At the r2SCAN+rVV10 level, SiH2(NEt2)2 adsorbed on amorphous SiO2 with 4.1 Si-CH3 per nm² (coverage 0.69 per nm², intact) (remark: one small patch, and a learned potential made the glass) shows a slab deformation energy of 0.02 eV, an E_def(adsorbate) of 0.03 eV, an adsorbate-surface interaction energy relative to the deformed fragments of -0.75 eV and a non-local van der Waals contribution to the adsorption energy of -0.60 eV.